rev-vdW-DF2//r2SCAN+rVV10 run on H-capped 4H-SiC(0001), neutral P atom on C's site, 0.98 nm² cell (remark: r2SCAN+rVV10 missed its lab check; a state is metallic, and so sensitive to the k-mesh) finished: segregation energy from the sixth atomic layer to the second atomic layer (negative if favourable) = -0.55 eV, segregation energy from the sixth atomic layer to the fourth atomic layer (negative if favourable) = -0.11 eV
r2SCAN-D4/SMD//B3LYP-D4 run on HF-mediated Si–Ge bond hydrolysis in SiH2(GeH3)–GeH3 (SiGe cluster model) in water, 3 further explicit waters, etchant at 1 mol/L, direct path with no adduct (remark: this method missed its lab check; ωB97M-V's barriers for Ge and SiGe are far above those from measured etch rates) finished: Δ‡G at 25 °C (greatest increase from the reactants or any preceding local minimum) = 117.5 kJ/mol, log₁₀(k_TST/s⁻¹) per bond (25 °C, [etchant] = 1 M) = -7.8
HSE run on monoclinic zirconia, interstitial C atom, charge -1, spin 1/2, about C1 symmetry, nucleus: O with 3 Zr at 2.04 to 2.16 Å, 2.67 Å from the atom with the most spin (remark: this charge is never the stable one) finished: N_p↑ − N_p↓ in the atom's PAW sphere = 0.024 electrons
r2SCAN+rVV10//rev-vdW-DF2 run on reaction Ti(CH3CH(CH3)O)4(g) + 27/11 Al(CH3)3(g) → TiAl(s) + 16/11 Al(CH3CH(CH3)O)(CH3)2(g) + 28/11 CH3CHCH2(g) + 7/11 CH3CCH(g) + 28/11 CO(g) + 147/22 H2(g) (remark: this method missed its lab check, putting depositions too far uphill) finished: ZPE-uncorrected reaction energy (electronic energies only) = 12.24 eV, reaction free energy at 200 °C with each gas at 1 bar = 4.19 eV, reaction free energy at 300 °C with each gas at 1 bar = 2.83 eV, reaction free energy at 400 °C with each gas at 1 bar = 1.46 eV
LAK on r2SCAN geometries run on Ga-Zn-O in the amorphous phase (Ga:Zn at. ratio 1:1), Ga atom (neighbours O at 1.80, 1.82 and 1.83 Å; nearest metal Ga at 3.06 Å; 1.78 Å from the defect) at an O vacancy (charge +1; the missing O was bonded to 3 Ga; nearest metals Ga at 1.8 Å, Ga at 2.0 Å, Ga at 2.1 Å, Zn at 3.3 Å and Zn at 3.6 Å) (remark: a learned potential made the glass; this form is never the stable one in HSE06) finished: s-orbital spin population in the atom's PAW sphere = 0.009 electrons, n_p↑ − n_p↓ within the atomic PAW sphere = 0.023 electrons, d spin density integrated over the atom's PAW sphere = 0.013 electrons
detailed balance with unit sticking on rev-vdW-DF2 run on Al/Co-terminated CoAl(110) with adsorbed CoCl2 (remark: this method missed its lab check on binding energies) finished: log10 of the thermal desorption rate constant k_des in s⁻¹ at 200 °C = -14.4, log10 of the thermal desorption rate constant k_des in s⁻¹ at 300 °C = -8.9, log10 of the thermal desorption rate constant k_des in s⁻¹ at 400 °C = -5.1
RPBE + transition-state theory with a kT/h prefactor run on unsaturated bond on a Ga atom bonded to three N atoms, close to the interface of Si3N4 on the polar faces of GaN, 0.6 Å into the GaN from interface 1, the Ga face, (0001), of GaN against Si3N4, total charge 0, reaction: Ga-H + H′2 → Ga-H′ + HH′ (remark: one path at one site in one model; not checked against measurements) finished: log10 of the zero-point-energy-corrected forward reaction frequency in Hz (s⁻¹) at 125 °C = -0.9, log10 of the zero-point-energy-corrected forward reaction frequency in Hz (s⁻¹) at 400 °C = 4.9, log10 k_r (s⁻¹, ZPE-corrected, T = 125 °C) = -1.0, log10 k_r (s⁻¹, ZPE-corrected, T = 400 °C) = 4.9
rev-vdW-DF2 run on AlCl2/Mo(110) (remark: this method missed its lab check; some starts fell apart, so it may be short-lived) finished: formation energy with Al(s), HCl(g) and H2(g) as reference states = -3.80 eV